Within ωB97M-V//ωB97X-D3(BJ), the gas-phase dissociation toluene → C7H7 (SMILES Cc1[c]cccc1) + H (remark: not checked against measurements) is found to have a bond dissociation energy (BDE) at 0 K of 4.82 eV.

Within PBE0-D3(BJ)//ωB97X-D3(BJ), the gas-phase dissociation In(NHMe)3 → In(NHMe)2 + NHMe (remark: not checked against measurements) is found to have a bond dissociation energy (BDE) at 0 K of 2.49 eV.

Within PBE0-D3(BJ)//ωB97X-D3(BJ), the gas-phase dissociation MoCl2(CO)2 → MoCl(CO)2 + Cl (remark: not checked against measurements; a ground state's spin is unsure) is found to have a bond dissociation energy (BDE) at 0 K of 4.02 eV.

gas-phase CCl$_{3}$I fragmenting into CCl$_{3}$ and atomic iodine was studied in B2GP-PLYP-D3(BJ)//ωB97X-D3(BJ) (remark: not checked against measurements), where its bond dissociation energy (BDE) at 0 K equals 1.61 eV.

Within ωB97M-V//ωB97X-D3(BJ), the gas-phase dissociation SiCl2(NEt2) → SiCl2 + NEt2 (remark: not checked against measurements) is found to have a bond dissociation energy (BDE) at 0 K of 2.09 eV.

gas-phase CoOBr$_{2}$ fragmenting into CoOBr and atomic bromine was studied in CCSD(T)//ωB97X-D3(BJ) (remark: not checked against measurements; some of this molecule's thresholds have a large triples correction), where its bond dissociation energy (BDE) at 0 K equals 1.37 eV.

GeCl$_{2}$(NH$_{3}$)(g) dissociating to GeCl$_{2}$(g) and NH$_{3}$(g) was studied in ωB97M-V//ωB97X-D3(BJ) (remark: not checked against measurements), where its bond dissociation energy (BDE) at 0 K equals 0.84 eV.

Within B2GP-PLYP-D3(BJ)//ωB97X-D3(BJ), Si(CF$_{3}$)Cl(g) dissociating to SiCl(g) and CF$_{3}$(g) (remark: not checked against measurements) is found to have a bond dissociation energy (BDE) at 0 K of 2.84 eV.

the gas-phase dissociation HfH(NMe2)2 → HfH(NMe2) + NMe2 was studied in r2SCAN-D4//ωB97X-D3(BJ) (remark: not checked against measurements; the spin-orbit correction may lower a closed shell slightly too much), where its bond dissociation energy (BDE) at 0 K equals 4.05 eV.

gas-phase CH$_{3}$CCl$_{3}$ fragmenting into CCl$_{3}$CH$_{2}$ and atomic hydrogen (parent molecule: 1,1,1-trichloroethane) was studied in ωB97M-V//ωB97X-D3(BJ) (remark: not checked against measurements), where its bond dissociation energy (BDE) at 0 K equals 4.39 eV.

Within CCSD(T)//ωB97X-D3(BJ), CF$_{3}$CH$_{2}$(g) dissociating to CF$_{3}$(g) and CH$_{2}$(g) (parent molecule: 2,2,2-trifluoroethyl radical) (remark: not checked against measurements) is found to have a bond dissociation energy (BDE) at 0 K of 4.58 eV.

Within PBE0-D3(BJ)//ωB97X-D3(BJ), the gas-phase dissociation GaH3(C2H4) → GaH3 + C2H4 (remark: not checked against measurements) is found to have a bond dissociation energy (BDE) at 0 K of 0.39 eV.

gas-phase TiCl$_{2}$Br$_{2}$ fragmenting into TiCl$_{2}$Br and atomic bromine was studied in r2SCAN-D4//ωB97X-D3(BJ) (remark: not checked against measurements), where its bond dissociation energy (BDE) at 0 K equals 3.52 eV.

the gas-phase dissociation c-C4H8 → C4H7 (SMILES [CH]1CCC1) + H (parent molecule: cyclobutane) was studied in PBE0-D3(BJ)//ωB97X-D3(BJ) (remark: not checked against measurements), where its bond dissociation energy (BDE) at 0 K equals 4.02 eV.

Within r2SCAN-D4//ωB97X-D3(BJ), the gas-phase dissociation B(tBu)Cl2 → BCl2 + tBu (remark: not checked against measurements) is found to have a bond dissociation energy (BDE) at 0 K of 3.66 eV.

gas-phase NbF$_{2}$Cl$_{3}$ fragmenting into NbFCl$_{3}$ and atomic fluorine was studied in PBE0-D3(BJ)//ωB97X-D3(BJ) (remark: not checked against measurements), where its bond dissociation energy (BDE) at 0 K equals 4.62 eV.

Within B2GP-PLYP-D3(BJ)//ωB97X-D3(BJ), the gas-phase dissociation ZnCl2(SMe2) → ZnCl(SMe2) + Cl (remark: not checked against measurements) is found to have a bond dissociation energy (BDE) at 0 K of 4.55 eV.

Ti(OH)$_{4}$(g) dissociating to Ti(OH)$_{3}$(g) and OH(g) was studied in CCSD(T)//ωB97X-D3(BJ) (remark: not checked against measurements), where its bond dissociation energy (BDE) at 0 K equals 4.58 eV.

Within r2SCAN-D4//ωB97X-D3(BJ), the gas-phase dissociation BF3(NCMe) → BF3 + MeCN (NCMe: acetonitrile) (remark: not checked against measurements) is found to have a bond dissociation energy (BDE) at 0 K of 0.35 eV.

Within ωB97M-V//ωB97X-D3(BJ), the gas-phase dissociation Si(CF3)2 → Si(CF3) + CF3 (remark: not checked against measurements) is found to have a bond dissociation energy (BDE) at 0 K of 3.09 eV.

the gas-phase dissociation RhCp(NH3) → RhCp + NH3 was studied in ωB97M-V//ωB97X-D3(BJ) (remark: not checked against measurements), where its bond dissociation energy (BDE) at 0 K equals 0.99 eV.

Within r2SCAN-D4//ωB97X-D3(BJ), gas-phase PtF$_{3}$ fragmenting into PtF$_{2}$ and atomic fluorine (remark: not checked against measurements) is found to have a bond dissociation energy (BDE) at 0 K of 2.43 eV.

Within r2SCAN-D4//ωB97X-D3(BJ), gas-phase AlH$_{2}$I fragmenting into AlHI and atomic hydrogen (remark: not checked against measurements) is found to have a bond dissociation energy (BDE) at 0 K of 3.31 eV.

the gas-phase dissociation Si(nBu)Cl2 → Si(nBu)Cl + Cl was studied in CCSD(T)//ωB97X-D3(BJ) (remark: not checked against measurements), where its bond dissociation energy (BDE) at 0 K equals 3.31 eV.